First-principles data

When Pm-3m FeNi3(100) on I4/mmm Ba2ZrS4(001) is calculated with r2SCAN+rVV10, the minimum distance across the interface d$_{min}$ is 2.30 Å and the interface dipole barrier is 2.32 eV.

When the single-layer h-BN/Al(100) interface is calculated with r2SCAN+rVV10, the unrelaxed separation energy per unit area is 0.268 J/m², the interface distance d is 3.699 Å, the contact work function is 4.365 eV and the vacuum level shift on adding the 2D layer is -0.387 eV.

We ran r2SCAN+rVV10 on a P-3m1 La$_{2}$O$_{3}$(0001)/Fm-3m Au(100) junction (remark: this method missed its lab check) and found that its bulk static dielectric constant of the film material along the film normal is 24.9 and its bulk high-frequency dielectric constant of the film material along the film normal is 4.42.

We ran r2SCAN with HSE06 band edges on a BaSi$_{6}$ contact on Si(001), with interfacial Sn (remark: this method failed its lab check) and found that its barrier height Φ$_{Bn}$ is 0.56 eV and its barrier height Φ$_{Bp}$ is 0.56 eV.

We ran r2SCAN+rVV10 on a P4/nmm WO$_{3}$(001)/Pna2$_{1}$ MgGeN$_{2}$(010) junction and found that its ideal work of separation is 1.04 J/m², its minimum distance across the interface d$_{min}$ is 2.03 Å and its interface dipole barrier is 0.46 eV.

When an Im-3m W(110)/P-4m2 AlInAs$_{2}$(001) [zincblende (100)] junction is calculated with r2SCAN+rVV10 (remark: this method failed a lab check: work of separation), the ideal work of separation is 2.34 J/m².

When a ScTe(101̄0)/Ag₂BaSnSe₄(010) stack is calculated with r2SCAN+rVV10 with HSE06 band edges (remark: this method failed a lab check: a barrier's change between two metals on one substrate), the barrier height Φ$_{Bn}$ is 0.00 eV and the barrier height Φ$_{Bp}$ is 0.87 eV.

We ran r2SCAN+rVV10 with dielectric-dependent hybrid r2SCAN band edges on I-42d MgGeAs2(110) on I-42d CuInSe2(110) (remark: not checked against measurements) and found that its E$_{v}$(film) - E$_{v}$(substrate) is -0.03 eV and its E$_{c}$(film) - E$_{c}$(substrate) is 0.88 eV.

We ran r²SCAN on substitutional La on the Ti site at the TiSi(010)/Si(110) interface (1.59×10¹⁴ per cm²) (remark: the contact is strongly strained; a lone dopant may differ; an idealized interface; this method failed its lab check) and found that its energy on the substitutional site in the interior of Si relative to the main interface site is 2.94 eV, its relative energy when substituting for Si in the first Si atomic layer (main interface site = 0) is -0.05 eV, its interface Ti-site substitution energy relative to the main interface site is 0.80 eV, its dopant energy on the Ti lattice site in the second TiSi atomic layer from the interface, relative to the primary interface site is 0.00 eV and its energy at the Ti site in bulk TiSi relative to the main interface site is 3.11 eV.

When Ag(001) in contact with Ga$_{2}$O$_{3}$(0001) (corundum structure) is calculated with r2SCAN+rVV10 with HSE06 band edges, the barrier height Φ$_{Bn}$ is 1.47 eV.

We ran r²SCAN on a MoSi$_{2}$ contact on Si(001), with interfacial Be and found that its energy per unit interface area is 1.75 J/m².

When the P-4m2 CdZnTe$_{2}$(112) [zincblende (110)]/F-43m InAs(110) interface, fit 2 is calculated with r2SCAN+rVV10 with HSE06 band edges (remark: not checked against measurements), the E$_{v}$(film) - E$_{v}$(substrate) is -0.13 eV and the E$_{c}$(film) - E$_{c}$(substrate) is 1.11 eV.

We ran r2SCAN with HSE06 band edges on a C$_{49}$-TiSi$_{2}$ contact on GaSb(110) (remark: this method failed a lab check: a barrier's change between two contacts on one III–V crystal; this method failed a lab check: a barrier's change between two nitrides or other such compounds on Si or Ge) and found that its barrier height Φ$_{Bn}$ is 0.22 eV and its barrier height Φ$_{Bp}$ is 0.32 eV.

We ran r2SCAN+rVV10 with HSE06 band edges on Pm-3m SrTiO3(110) on I4/mmm Bi2O2Se(103) and found that its E$_{v}$(film) - E$_{v}$(substrate) is -1.68 eV.

When a Fe$_{3}$Si contact on SiGe(001) is calculated with r2SCAN with HSE06 band edges, the barrier height Φ$_{Bn}$ is 0.90 eV and the barrier height Φ$_{Bp}$ is 0.13 eV.

When Pt(311) contact on GaN(10-10) with Ga replaced by Zn at the interface (0.67×10¹⁴ per cm²) is calculated with r²SCAN (remark: an idealized interface; this method failed its lab check on Si and Ge), the electron barrier change due to interface doping, Φ$_{Bn}$(doped) − Φ$_{Bn}$(clean) is 0.08 eV.